compound & symmetry & system & method & remark & result \\
\hline
the reaction cyclo[CH(O)CH2CH2CHCHCH2CH2CH]* → cyclo[CCH2CH2CH(O)CHCH2CH2CH]* + H* on Rh(111) & - & - & r²SCAN+rVV10//rev-vdW-DF2 & not checked against measurements; the slab's lower magnetic state isn't used & ΔE$_r$ (each adsorbed species calculated separately) -0.49 eV \\
disilicon dinitride oxide & Cmc2$_1$, No. 36 & hydrogen interstitial (H$_\text{i}$), charge 0, spin 1/2, about Cs symmetry, nucleus: O with 2 Si at 1.62 Å, 2.44 Å from the atom with the most spin & r²SCAN on HSE06 geometries & this charge is never the stable one & eQV_zz/h at the ¹⁷O nucleus -5.16 MHz; spin-up minus spin-down electron count in the atom's Voronoi cell 0.022 electrons \\